First-principles data

HSE06+D3(BJ) gives Sn3S2Te4 (space group #156) (uniaxially strained by +1.5% along [11-20]) a calculated band gap of 0.00 eV.

LDA (VWN) predicts that TaCoNi2 (space group #38) (biaxially strained by +3% in the (001) plane) has a density of states within about 0.2 eV of the Fermi level of 0.468 states/eV per atom.

MS0 gives Pb4SbAsBr2 (space group #119) (biaxially strained by +3% in the (001) plane) an energy relative to the unstrained cell of 14.73 meV/atom and a mean in-plane stress, positive in tension of 2.370 GPa.

PET-OMat-S (machine-learned potential) gives Rb2NiBrCl2I (space group Amm2) a lowest optical phonon at the zone centre (negative if imaginary) of 38.13 cm⁻¹.

SevenNet-0 (machine-learned potential) gives BeMn3Te4 (space group #115) (remark: not the ground state) a shear modulus (Hill average) of 11.02 GPa, a Young's modulus (Hill average) of 30.38 GPa, an elastic constant C11 of 59.41 GPa, an elastic constant C12 of 26.46 GPa, an elastic constant C13 of 37.22 GPa and an elastic constant C33 of 57.16 GPa.

rev-vdW-DF2 predicts that AgTe2O5 (space group C2/c) (-1.6% biaxial strain in the (001) plane) has a density of states within about 0.4 eV of the Fermi level of 0.244 states/eV per atom, an energy relative to the unstrained cell of 2.952 meV/atom and a mean in-plane stress, positive in tension of -1.869 GPa.

DFT (r2SCAN) predicts that K2SrPbSn2O7 (space group #143) has a density of 4.488 g/cm³, a mean distance to the nearest neighbour of 2.117 Å, a lattice constant a of 6.073 Å, a lattice constant c of 8.369 Å and a mean distance from the Sn site to its 4 nearest neighbours of 1.960 Å.

DFT (r2SCAN) predicts that NaBa4Ta3O12 (space group #229) (remark: doubtful) has a hole mass (harmonic mean over directions) of 3.417 m_e.

DFT (PBEsol) gives Cu2ZnO4 (space group #227) a volume of 10.2 Å³ per atom.

DFT (PBEsol) gives Sn2Hg2SSeTe2 (space group #160) a density of states within about 0.2 eV of the Fermi level of 0.239 states/eV per atom.

hybrid DFT (HSE06) gives Zn3Se2Te (space group I-4m2) (+2% uniaxial strain along [100]) a calculated band gap of 1.96 eV.

PET-OMAD-S (machine-learned potential) predicts that BaZn2Bi2 (space group P-3m1) has a lowest optical phonon at the zone centre (negative if imaginary) of 26.84 cm⁻¹.

DFT (LDA) gives C4H9AsO4S (space group #7) a hole mass (harmonic mean over directions) of 1.789 m_e.

DFT (PBEsol) gives InFeIr2 (space group #123) (ordered, space group P4/mmm, 67% unlike pairs) a volume of 14.9 Å³ per atom.

DFT (r2SCAN) gives Ta2GaC MAX phase (uniaxially strained by +0.75% along [1-100]) a calculated band gap of 0.00 eV.

DFT (PBEsol) gives InAlPAs (space group #25) (under 3 GPa pressure) a mean electron mass of 0.29 electron masses.